Simulation summary

r2SCAN run on monoclinic SrSnO₃ (space group P2₁/m), neutral Sr vacancy, 30-atom host supercell finished: average outward movement of the atoms coordinating the defect site = 0.282 Å, maximum host-atom displacement Δr_max = 0.749 Å